Simulation summary

Within RPBE, a single W atom adsorbed on Mo(110) (remark: the same calculation in r2SCAN+rVV10 missed its lab check on barriers) is found to have an Ea for hopping along the fast-diffusion direction of 0.677 eV.
a single Ta atom adsorbed on Co(0001) was studied in r2SCAN+rVV10 (remark: this method missed its lab check on barriers), where its Ea for hopping along the fast-diffusion direction equals 0.237 eV.